Task: estimate the r2SCAN ΔSCF result for a hafnium–oxygen divacancy (v_Hf–v_O) in monoclinic HfO2 [P21/c] (charge -2, on the O site with 3 Hf at 2.04 to 2.14 Å, atom: O with 2 Hf at 1.93 to 2.00 Å, 2.1 Å from the defect) (remark: such values missed their lab check).
Answer: O 1s core-level shift relative to the same site in the perfect crystal -1.47 eV, O 1s XPS chemical shift vs. the mean of all oxygen sites in the defect-free crystal -1.72 eV, initial-state contribution to the O 1s core-level shift relative to the same site in the perfect crystal -1.35 eV and screening contribution to the O 1s binding-energy shift with respect to the corresponding site in the pristine crystal -0.12 eV